At the r²SCAN level, Mn5Ge in Cmmm shows a site moments (Ge) of -0.05 μB.

According to r2SCAN+rVV10, C10H18Cl3EuN2O5 in P-1 has a site moments (Eu) of 6.00 μB.

According to r²SCAN, HfZrPtCu in Amm2 has a site moments (Zr) of 0.11 μB.

According to r²SCAN, KHgS2O8 in P-3 has a site moments (Hg) of 0.11 μB.

According to r²SCAN, BiZnZr6 in Pm-3 has a site moments (Zr) of 0.09 μB.

According to r²SCAN, OsCuF6 in R-3 has a site moments (Cu) of 0.45 μB, a site moments (Os) of 1.22 μB and a site moments (F) of 0.10 μB.

At the r²SCAN level, RhCd2F8 in C2/m shows a site moments (Rh) of 0.56 μB.

According to r2SCAN+U, MnNiZnO4 in P4_122 has a site moments (Ni) of -1.67 μB and a site moments (Mn) of 2.62 μB.

At the r2SCAN+rVV10 level, NpHgCsTe3 in Cmcm shows a site moments (Np) of 3.86 μB.

According to r²SCAN, NpN2 in Fm-3m has a site moments (Np) of 1.36 μB and a site moments (N) of -0.28 μB.

According to r2SCAN+U, MoRb2F6 in P-3m1 has a site moments (Mo) of 1.11 μB and a site moments (F) of 0.03 μB.

According to r2SCAN+U, Nb2FeMg2O8 in C2/c has a site moments (Fe) of 3.43 μB.